Computed values

tetragonal ordered In0.125Ga0.75Al0.125N (space group No. 111) / r2SCAN+SOC / calculated smallest valence-to-conduction band gap at the same k-point: 1.964 eV
tetragonal Pb2CdSSe2 (space group No. 107) / r²SCAN / ΔEf: -0.7 eV per atom